Computed values

## Cs12SrHg11Sb12Se36 (space group Cm)
HSE06 results
calculated VBM–CBM gap: 1.9 eV

## MgBe<sub>7</sub>Ge<sub>8</sub>As<sub>4</sub>P<sub>12</sub> (space group P1)
r²SCANh results
cell volume per atom: 18 Å³/atom

## Bi<sub>2</sub>TeS<sub>2</sub> (space group R3m)
r2SCAN results
bulk elastic modulus: 25 GPa

## BaAlSiH (space group P3m1)
r2SCAN results
shear modulus: 42 GPa
Young's modulus E: 99 GPa

## Ag<sub>2</sub>MgGeTe<sub>4</sub> (space group I-4)
G0W0 with spin-orbit coupling results
calculated VBM–CBM gap: 1.0 eV

## YRu<sub>3</sub>Si<sub>2</sub> (space group P6/mmm)
PBEsol results
bulk elastic modulus: 201 GPa

## Mn3Ni12Sb (space group P4/mmm)
r2SCAN results
calculated density: 8.91 g/cm3
energy above the lowest-energy combination of other phases: 12 meV atom⁻¹
E<sub>coh</sub> per atom: 4.43 eV atom⁻¹
N(E<sub>F</sub>): 0.51 per eV per atom

## tetragonal NaDyW₂O₈ (space group No. 82)
r2SCAN results
depth of the hole polaron level: 1.72 eV
hole self-trapping energy: 0.509 eV